We ran rVV10+SOC on trigonal HfZrS2Te2 (P-3m1) and found that its average DOS within approximately ±0.2 eV of the Fermi level is 0.359 states/eV per atom.